Calculated properties

In4Ga4As3P5 in Amm2 | revTPSS (remark: doubtful: it includes the strain energy of another functional's geometry) | energy of mixing from InGaAs2 and InGaP2 in the Amm2 structure: 3.961 meV/atom